{"compound": "AgCu2Sn", "space_group": "Cmcm", "system": "(001) face, 8.8 Å film", "method": "r2SCAN meta-GGA", "surface formation energy [J/m²]": 0.86}
{"compound": "YLuO3", "space_group": "P3m1", "system": "(11-20) face, 3.6 Å film", "method": "DFT (PBE)", "surface formation energy [J/m²]": 1.17}
{"compound": "La3YO6", "space_group": "P3m1", "system": "(11-20) face, 7.7 Å film", "method": "r2SCAN+rVV10", "remark": "doubtful: it includes the strain energy of another functional's geometry", "surface formation energy [J/m²]": 1.33}
{"compound": "ordered Ta0.5Nb0.5As0.5P0.5", "space_group": "Imm2", "system": "(100) face, 10.1 Å film", "method": "PET-OMAD-S (machine-learned potential)", "surface formation energy [J/m²]": 2.52}
{"compound": "bcc iron", "space_group": "Im-3m", "system": "(111) face, 10.6 Å film", "method": "EAM (force field)", "surface formation energy [J/m²]": 2.00, "experiment": "Fe (Im-3m): mean surface energy = 2.1 J/m² (generally measured just below the melting point)"}
{"compound": "CsCl-type SiRu", "space_group": "Pm-3m", "system": "(110) surface, 4.1 Å film", "method": "DFT (PBE)", "remark": "doubtful: it includes the strain energy of another functional's geometry", "surface formation energy [J/m²]": 1.74}
{"compound": "AlBNAs", "space_group": "R3m", "system": "(11-20) surface, 9.8 Å film", "method": "DFT-LDA", "remark": "doubtful: it includes the strain energy of another functional's geometry", "surface formation energy [J/m²]": 1.30}
{"compound": "rock-salt hafnium nitride", "space_group": "Fm-3m", "system": "(001) face, 13.5 Å film", "method": "PET-MAD-S 1.6 (machine-learned potential)", "surface formation energy [J/m²]": 1.43}
{"compound": "LaNiBN", "space_group": "P4/nmm", "system": "(001) face, 14.9 Å film", "method": "DFT (PBE)", "surface formation energy [J/m²]": 0.82}
{"compound": "rock-salt CdS", "space_group": "Fm-3m", "system": "(001) surface, 16.2 Å film", "method": "DFT (PBE)", "remark": "doubtful: it includes the strain energy of another functional's geometry", "surface formation energy [J/m²]": 0.18}
{"compound": "ordered Hf0.5Ti0.5O2", "space_group": "Pmn2_1", "system": "(100) face, 7.8 Å film", "method": "DFT (PBE)", "remark": "doubtful: it includes the strain energy of another functional's geometry", "surface formation energy [J/m²]": 0.52}
{"compound": "potassium hexafluorotitanate", "space_group": "P-3m1", "system": "(10-10) face, 19.8 Å film", "method": "DFT (PBE)", "remark": "doubtful: it includes the strain energy of another functional's geometry", "surface formation energy [J/m²]": 0.19}
{"compound": "rock-salt lead telluride", "space_group": "Fm-3m", "system": "(001) face, 19.3 Å film", "method": "PET-OMAD-S (machine-learned potential)", "surface formation energy [J/m²]": 0.20}
{"compound": "TiAuCu2", "space_group": "P4/mmm", "system": "(110) face, 4.5 Å film", "method": "BLYP", "remark": "doubtful: it includes the strain energy of another functional's geometry", "surface formation energy [J/m²]": 0.99}
{"compound": "lithium metatitanate", "space_group": "C2/c", "system": "(010) face, 8.6 Å film", "method": "DFT (PBEsol)", "surface formation energy [J/m²]": 2.09}
{"compound": "fcc technetium", "system": "(001) face, 15.5 Å film", "method": "DFT (PBE)", "surface formation energy [J/m²]": 2.98}